HSE06 predicts that an interfacial N dangling bond backed by two Si and one Ga, with F added, in Si$_{3}$N$_{4}$ on the polar faces of Al$_{0.25}$Ga$_{0.75}$N (1.3 Å into a-Si$_{3}$N$_{4}$ from interface 1, where Si$_{3}$N$_{4}$ meets the metal-polar (0001) face of Al$_{0.25}$Ga$_{0.75}$N) (remark: one site in one model; the site was built around H, so may be tight; a lower structure may be missing; the passivant also bonds to other atoms; not checked against measurements) has an energy gained by binding F, relative to interstitial F 4.7 Å into a-Si$_{3}$N$_{4}$, for E$_{F}$ at the Al$_{0.25}$Ga$_{0.75}$N valence-band edge of -0.61 eV.